First-principles data

crystal, symmetry, functional, shear modulus (Hill average) [GPa], Young's modulus (Hill average) [GPa], highest zone-centre vibration of the computed cell [cm⁻¹], energy of mixing from Ru3Co3Cu2 and Ru3Co3Ni2 in the Pmm2 structure [meV/atom], Poisson's ratio (Hill average), longitudinal speed of sound in a polycrystal [km/s]
Ni3CuCo6Ru6, Fmm2, PET-OMat-S (machine-learned potential), 97.78, 251.0, 282.8, 0.171, 0.283, 5.606